Relaxed structures from a DFT study of the aqueous equilibrium [Cr(C3H2O4)(H2O)4]⁺ + C3H2O4²⁻ ⇌ [Cr(C3H2O4)2(H2O)2]⁻ + 2 H2O; ligand, in any protonation state: malonate

They can include metastable forms and fragments. Learned potentials proposed many of the starting structures.

A dissolved species (6 C, 1 Cr, 8 H and 10 O atoms, charge -1, quartet), relaxed in B3LYP-D4 in a continuum of water:
25
pbc="F F F"
Cr 0.657 -0.44 -0.12
O 0.877 -0.805 1.784
C 0.384 -0.135 2.776
O 0.636 -0.418 3.953
C -0.564 1.015 2.456
C -0.13 1.955 1.338
O 0.364 1.435 0.259
O -0.279 3.175 1.466
H -1.511 0.553 2.123
H -0.769 1.591 3.363
O 0.583 -0.169 -2.052
C -0.441 0.19 -2.759
O -0.388 0.297 -3.989
C -1.732 0.522 -2.021
C -2.145 -0.443 -0.917
O -1.234 -0.857 -0.094
O -3.327 -0.787 -0.808
H -1.569 1.5 -1.534
H -2.551 0.633 -2.738
O 2.698 -0.063 -0.213
O 1.048 -2.448 -0.484
H 3.217 -0.416 0.529
H 1.32 -2.654 -1.394
H 3.145 -0.367 -1.021
H 1.712 -2.861 0.094

A dissolved species (6 C, 1 Cr, 10 H and 11 O atoms, charge -1, quartet), relaxed in B3LYP-D4 in a continuum of water:
28
pbc="F F F"
Cr -0.715 0.078 0.506
O 1.164 0.193 1.097
C 1.99 -0.782 1.275
O 1.659 -1.891 1.744
C 3.399 -0.538 0.801
C 3.537 -0.737 -0.727
O 4.695 -0.668 -1.194
O 2.496 -0.955 -1.422
H 3.699 0.497 1.023
H 4.101 -1.22 1.299
O -2.567 -0.047 -0.04
C -3.177 0.59 -0.992
O -4.396 0.494 -1.165
C -2.336 1.438 -1.936
C -1.263 2.313 -1.302
O -0.539 1.807 -0.354
O -1.081 3.461 -1.72
H -1.805 0.729 -2.597
H -2.991 2.053 -2.561
O -0.906 -1.701 1.489
O -1.309 1.042 2.221
O -0.05 -0.848 -1.141
H 0.972 -0.908 -1.207
H -0.706 0.94 2.977
H 0.041 -1.981 1.696
H -1.314 -2.417 0.973
H -2.193 0.8 2.547
H -0.402 -1.74 -1.291

A dissolved species (6 C, 1 Cr, 8 H and 10 O atoms, charge -1, quartet), relaxed in B3LYP-D4 in a continuum of water:
25
pbc="F F F"
Cr -0.468 -0.553 0.33
O 0.445 -0.43 2.05
C 1.63 0.035 2.283
O 2.132 0.025 3.413
C 2.398 0.645 1.116
C 2.367 -0.131 -0.194
O 1.236 -0.629 -0.584
O 3.398 -0.248 -0.866
H 3.436 0.829 1.411
H 1.924 1.621 0.909
O -1.487 -0.802 -1.316
C -1.58 0.014 -2.317
O -2.287 -0.229 -3.302
C -0.753 1.293 -2.273
C -0.746 2.05 -0.95
O -0.612 1.369 0.144
O -0.838 3.282 -0.944
H -1.065 1.965 -3.079
H 0.293 0.993 -2.464
O -0.411 -2.621 0.527
O -2.274 -0.544 1.36
H -1.211 -3.092 0.236
H -0.225 -2.939 1.427
H -2.275 -0.996 2.22
H -3.027 -0.908 0.864

A dissolved species (6 C, 1 Cr, 8 H and 10 O atoms, charge -1, quartet), relaxed in B3LYP-D4 in a continuum of water:
25
pbc="F F F"
Cr -0.057 -0.442 -0.35
O 1.752 -0.238 -1.048
C 2.424 0.848 -1.261
O 3.608 0.83 -1.617
C 1.7 2.18 -1.112
C 0.763 2.335 0.08
O -0.018 1.348 0.384
O 0.737 3.403 0.702
H 2.428 2.997 -1.114
H 1.071 2.291 -2.014
O 0.614 -1.198 1.308
C 0.005 -1.294 2.447
O 0.526 -1.848 3.422
C -1.376 -0.666 2.583
C -2.345 -0.892 1.43
O -1.893 -0.763 0.224
O -3.53 -1.156 1.664
H -1.216 0.426 2.644
H -1.837 -0.99 3.522
O -0.818 0.283 -2.136
O -0.066 -2.359 -1.156
H -1.716 -0.021 -2.35
H -0.279 0.115 -2.928
H -0.947 -2.714 -1.365
H 0.469 -2.477 -1.959

A dissolved species (6 C, 1 Cr, 8 H and 10 O atoms, charge -1, quartet), relaxed in B3LYP-D4 in a continuum of water:
25
pbc="F F F"
Cr 0.337 -0.515 -0.509
O 0.041 1.397 -0.557
C -1.095 2.02 -0.602
O -1.162 3.253 -0.639
C -2.371 1.189 -0.574
C -2.391 -0.051 -1.461
O -1.344 -0.812 -1.457
O -3.397 -0.316 -2.129
H -2.486 0.83 0.464
H -3.231 1.826 -0.809
O -0.484 -0.716 1.232
C -0.065 -0.239 2.362
O -0.673 -0.437 3.419
C 1.196 0.615 2.357
C 2.357 0.101 1.514
O 2.093 -0.333 0.324
O 3.508 0.136 1.963
H 1.53 0.783 3.386
H 0.909 1.591 1.928
O 1.278 -0.371 -2.357
O 0.64 -2.571 -0.554
H 0.755 -0.697 -3.109
H 2.143 -0.811 -2.422
H 0.355 -3.016 -1.37
H 1.557 -2.855 -0.4

A dissolved species (6 C, 1 Cr, 10 H and 11 O atoms, charge -1, quartet), relaxed in B3LYP-D4 in a continuum of water:
28
pbc="F F F"
Cr 0.735 0.065 0.476
O 1.043 1.256 -1.023
C 1.827 1.085 -2.04
O 1.979 1.959 -2.901
C 2.541 -0.252 -2.185
C 3.14 -0.852 -0.92
O 2.427 -0.82 0.164
O 4.255 -1.381 -0.954
H 3.314 -0.174 -2.957
H 1.781 -0.972 -2.539
O -2.758 -0.675 -1.064
C -3.647 0.101 -0.59
O -4.772 0.281 -1.104
C -3.347 0.89 0.706
C -2.05 0.458 1.339
O -0.981 0.97 0.83
O -2.04 -0.395 2.251
H -3.298 1.955 0.433
H -4.186 0.744 1.399
O -0.277 -1.204 -0.7
O 1.696 1.412 1.694
O 0.433 -1.126 2.106
H -1.274 -0.983 -0.796
H -0.211 -2.142 -0.456
H 2.499 1.072 2.125
H 1.149 1.792 2.404
H 0.559 -2.077 1.952
H -0.537 -0.987 2.349

A dissolved species (6 C, 1 Cr, 8 H and 10 O atoms, charge -1, quartet), relaxed in B3LYP-D4 in a continuum of water:
25
pbc="F F F"
Cr 0.141 -0.038 0.786
O -0.837 -1.716 0.97
C -1.72 -2.205 0.159
O -2.311 -3.266 0.389
C -1.995 -1.446 -1.134
C -2.147 0.064 -1.011
O -1.301 0.706 -0.27
O -3.043 0.647 -1.632
H -1.12 -1.618 -1.787
H -2.875 -1.867 -1.631
O 1.114 -0.654 -0.769
C 1.658 0.068 -1.697
O 2.269 -0.438 -2.645
C 1.498 1.581 -1.616
C 1.706 2.208 -0.243
O 1.15 1.633 0.775
O 2.363 3.25 -0.134
H 0.453 1.798 -1.902
H 2.156 2.061 -2.347
O 1.634 -0.851 1.982
O -0.827 0.633 2.499
H -1.143 -0.064 3.098
H 1.346 -1.531 2.614
H -0.324 1.255 3.051
H 2.152 -0.208 2.496

A dissolved species with 12 outer waters (6 C, 1 Cr, 32 H and 22 O atoms, charge -1, quartet), relaxed in B3LYP-D4 in a continuum of water:
61
pbc="F F F"
Cr -0.241 0.36 0.49
O 0.795 0.689 2.101
C 2.026 1.038 2.217
O 2.591 1.068 3.325
C 2.784 1.464 0.971
C 2.589 0.608 -0.27
O 1.428 0.09 -0.495
O 3.531 0.444 -1.059
H 3.853 1.554 1.19
H 2.41 2.471 0.71
O -1.286 -0.041 -1.099
C -1.311 0.574 -2.223
O -1.939 0.112 -3.196
C -0.513 1.856 -2.388
C -0.349 2.757 -1.175
O -0.258 2.248 -0.002
O -0.265 3.99 -1.351
H -0.914 2.435 -3.227
H 0.507 1.54 -2.675
O -0.383 -1.643 0.92
O -1.983 0.602 1.528
H -1.338 -1.907 0.912
H 0.01 -1.932 1.793
H -1.866 0.578 2.525
H -2.588 -0.148 1.31
O 1.181 -2.534 -1.268
H 0.526 -2.564 -0.544
H 1.442 -1.589 -1.235
O 0.828 -0.284 4.914
H 1.113 -0.372 5.836
H 1.509 0.275 4.456
O -1.729 0.47 4.172
H -0.815 0.25 4.477
H -1.946 1.309 4.604
O 3.016 -2.382 1.341
H 2.562 -2.486 0.487
H 2.289 -2.379 1.999
O -0.336 5.198 -3.834
H -0.316 4.756 -2.953
H -0.16 6.131 -3.643
O 0.837 -2.371 3.155
H 0.598 -3.21 3.576
H 0.825 -1.685 3.87
O -3.082 -1.772 0.708
H -3.709 -2.334 1.187
H -3.339 -1.817 -0.254
O -0.404 -2.437 -3.551
H 0.157 -2.462 -2.738
H -0.908 -1.604 -3.487
O -2.473 -4.14 -2.962
H -2.181 -4.745 -2.264
H -1.67 -3.607 -3.193
O 2.574 -0.368 -3.589
H 2.88 -0.137 -2.683
H 1.743 -0.849 -3.453
O -3.7 -1.86 -1.938
H -3.341 -2.716 -2.271
H -3.133 -1.185 -2.37
O 0.801 5.257 0.888
H 0.677 4.631 1.617
H 0.396 4.806 0.112

A dissolved species with 12 outer waters (6 C, 1 Cr, 32 H and 22 O atoms, charge -1, quartet), relaxed in B3LYP-D4 in a continuum of water:
61
pbc="F F F"
Cr 0.18 -0.322 0.61
O 0.657 0.01 2.467
C 1.731 0.554 2.921
O 1.857 0.844 4.122
C 2.85 0.906 1.951
C 3.09 0.002 0.752
O 2.079 -0.573 0.189
O 4.243 -0.13 0.317
H 3.788 1.033 2.502
H 2.586 1.895 1.535
O -0.346 -0.674 -1.229
C -0.16 0.034 -2.279
O -0.664 -0.288 -3.373
C 0.726 1.263 -2.179
C 0.517 2.148 -0.958
O 0.315 1.591 0.187
O 0.579 3.381 -1.079
H 0.641 1.864 -3.089
H 1.765 0.89 -2.119
O 0.051 -2.291 1.046
O -1.797 -0.088 1.029
H -0.108 -2.906 0.283
H -0.557 -2.54 1.8
H -2.036 -0.159 1.997
H -2.383 -0.733 0.527
O 4.294 -0.453 -2.482
H 3.611 -1.136 -2.603
H 4.32 -0.346 -1.505
O -3.358 -1.727 -0.333
H -3.544 -2.534 0.171
H -2.947 -2.043 -1.18
O -2.339 -0.245 3.633
H -1.793 0.48 4.054
H -3.255 -0.089 3.905
O -0.818 1.756 4.592
H 0.087 1.38 4.614
H -0.814 2.312 3.772
O 0.984 4.614 -3.519
H 1.192 5.533 -3.297
H 0.847 4.172 -2.647
O -3.009 2.436 0.706
H -2.615 1.535 0.726
H -3.882 2.332 1.112
O 2.258 -2.526 -1.772
H 2.242 -1.849 -1.053
H 2.982 -3.124 -1.532
O -2.173 -2.619 -2.658
H -1.712 -1.817 -2.989
H -1.455 -3.122 -2.212
O -1.449 -2.815 3.175
H -1.807 -1.932 3.429
H -2.227 -3.373 3.025
O -0.78 3.195 2.234
H -1.668 3.091 1.827
H -0.218 2.69 1.608
O -0.269 1.184 -5.679
H -0.406 0.658 -4.855
H -0.607 0.619 -6.389
O -0.093 -3.789 -1.194
H 0.042 -4.746 -1.121
H 0.777 -3.414 -1.494
